Computed values

Within RPBE, cobalt diffusing through bulk ruthenium (remark: the same calculation in r2SCAN missed its lab check) is found to have a migration energy of the substitutional cobalt–ruthenium vacancy complex of 1.95 eV.